Computed values

Crystal	Symmetry	System	Functional	Remark	Result
monoclinic ZrO2	P21/c	F on O's site next to Si on Zr's site, charge 0, spin 1/2, on the O site with 4 Zr at a mean 2.21 Å, about C1 symmetry, nucleus: F with 3 Zr at 2.21 to 2.33 Å and 1 O at 2.48 Å, part of the defect, 2.76 Å from the atom with the most spin	r2SCAN on HSE06 geometries	this charge is never the stable one	spin density integrated over the atom's Voronoi cell 0.049 electrons
4H-silicon carbide	-	Mg–Si complex (MgSi–SiC), 4H polytype, charge +3, spin 1/2, on the quasi-cubic site of C and the quasi-cubic site of Si, about Cs symmetry, nucleus: C with 4 Si at 1.91 to 1.93 Å and 1 Mg at 2.52 Å, 1.91 Å from the atom with the most spin, mean of 2 alike	r2SCAN on HSE06 geometries	-	spin density integrated over the atom's Voronoi cell 0.033 electrons
carbon	Fd-3m	Mg–S complex (MgC–SC), charge +1, spin 1/2, about C3v symmetry, nucleus: C with 4 C at 1.50 to 1.55 Å, 2.4 Å from the atom with the most spin, mean of 3 alike	r2SCAN on HSE06 geometries	-	spin density integrated over the atom's Voronoi cell 0.010 electrons
β-silicon nitride	-	Hg on the Si site (HgSi), charge -1, spin 1/2, about Cs symmetry, nucleus: Hg with 4 N at 2.07 to 2.16 Å, part of the defect, 2.16 Å from the atom with the most spin	DD-PBE0 on HSE06 geometries	-	spin density integrated over the atom's Voronoi cell 0.150 electrons
monoclinic hafnia	-	S–H complex (S$_\text{O}$–H$_\text{i}$), charge 0, spin 1/2, on the O site with 3 Hf at a mean 2.08 Å, about C1 symmetry, nucleus: Hf with 1 H at 1.98 Å, 6 O at 2.05 to 2.39 Å and 1 S at 2.39 Å, 1.98 Å from the atom with the most spin	hybrid DFT (HSE06)	this charge is never the stable one	spin density integrated over the atom's Voronoi cell 0.106 electrons; p-projected spin magnetization within the atom's PAW sphere 0.004 electrons; d-projected spin magnetization within the atom's PAW sphere 0.115 electrons
zinc-blende gallium(III) arsenide	F-43m	Si–vacancy complex (SiAs–VAs), charge +1, spin 1/2, about Cs symmetry, nucleus: Ga with 1 Si at 2.35 Å and 2 As at 2.42 Å, 4.32 Å from the atom with the most spin	PBEsol on HSE06 geometries	this charge is never the stable one	spin density integrated over the atom's Voronoi cell 0.087 electrons
α-Al2O3	R-3c	C on Al's site next to La on Al's site, charge -2, spin 1/2, about C1 symmetry, nucleus: La with 10 O at 2.13 to 3.09 Å and 1 C at 2.78 Å, part of the defect, 2.78 Å from the atom with the most spin	PBEsol on HSE06 geometries	-	spin density integrated over the atom's Voronoi cell 0.015 electrons
rutile SnO2	P42/mnm	Sc on Sn's site, charge 0, spin 1/2, about Cs symmetry, nucleus: Sn with 6 O at 2.06 to 2.08 Å, 4.8 Å from the atom with the most spin, mean of 2 alike	r2SCAN on HSE06 geometries	-	spin density integrated over the atom's Voronoi cell 0.000 electrons
beta-gallium(III) oxide	C2/m	Fe–Li complex (FeGa–LiGa), charge 0, spin 5/2, on the Ga site with 4 O at a mean 1.84 Å and the Ga site with 6 O at a mean 2.00 Å, about C1 symmetry, nucleus: Fe with 6 O at 1.73 to 2.11 Å, part of the defect and with the most spin	PBEsol on HSE06 geometries	not a gapped ground state in this method	spin density integrated over the atom's Voronoi cell 3.163 electrons
zinc-blende indium(III) phosphide	F-43m	Ga on the P site (GaP), charge 0, spin 1, about C3v symmetry, nucleus: In with 1 Ga at 2.54 Å and 3 P at 2.57 Å, 2.54 Å from the atom with the most spin	DD-PBE0 on HSE06 geometries	the ground state is unsure	spin density integrated over the atom's Voronoi cell 0.003 electrons
ZrSiO4	I41/amd	F on O's site, charge 0, spin 1/2, about Cs symmetry, nucleus: Si with 4 O at 1.62 to 1.63 Å, 3.54 Å from the atom with the most spin	DD-PBE0 on HSE06 geometries	this charge is never the stable one	spin density integrated over the atom's Voronoi cell 0.002 electrons
HZO	Pc	C–Y complex (CO–YZr), polar orthorhombic phase, Hf and Zr in alternate (001) planes, charge 0, spin 1/2, on the O site with 2 Hf and 1 Zr at a mean 2.11 Å, about C1 symmetry, nucleus: Y with 7 O at 2.16 to 2.99 Å and 1 C at 2.52 Å, part of the defect, 2.52 Å from the atom with the most spin	PBEsol on HSE06 geometries	this charge is never the stable one	spin density integrated over the atom's Voronoi cell 0.050 electrons
diamond-cubic Ge	Fd-3m	Mg on Ge's site, at the measured lattice, charge -1, spin 1/2, about Cs symmetry, nucleus: Ge with 4 Ge at 2.42 to 2.46 Å, 2.42 Å from the atom with the most spin, mean of 2 alike	hybrid DFT (HSE06)	not fully relaxed; probably depends on the cell's size; sensitive to the k-mesh	spin density integrated over the atom's Voronoi cell 0.024 electrons; p-projected spin magnetization within the atom's PAW sphere 0.012 electrons; d-projected spin magnetization within the atom's PAW sphere 0.003 electrons
zinc-blende gallium(III) phosphide	-	N–vacancy complex (NP–VP), charge 0, spin 1/2, about C1 symmetry, nucleus: P with 4 Ga at 2.35 to 2.38 Å, 6.16 Å from the atom with the most spin	hybrid DFT (HSE06)	this charge is never the stable one	spin density integrated over the atom's Voronoi cell 0.025 electrons; s-orbital spin population in the atom's PAW sphere 0.003 electrons; p-projected spin magnetization within the atom's PAW sphere 0.011 electrons; d-projected spin magnetization within the atom's PAW sphere 0.001 electrons
magnesia	Fm-3m	Re on the Mg site (ReMg), charge +2, spin 3/2, about Oh symmetry, nucleus: Re with 6 O at 2.04 Å, part of the defect and with the most spin	PBEsol on HSE06 geometries	-	spin density integrated over the atom's Voronoi cell 2.086 electrons
hexagonal lanthana	P-3m1	Mn on the La site (MnLa), charge 0, spin 2, about C1 symmetry, nucleus: Mn with 4 O at 1.89 to 1.93 Å, part of the defect and with the most spin	DD-PBE0 on HSE06 geometries	-	spin density integrated over the atom's Voronoi cell 3.811 electrons